Computed values

BaLa3Ti4O12 (P1) was studied in r2SCAN+U, where its E_VBM − E_VBM(opposite spin) equals 0.07 eV and its conduction band edge splitting ΔEc between spin channels equals 0.00 eV.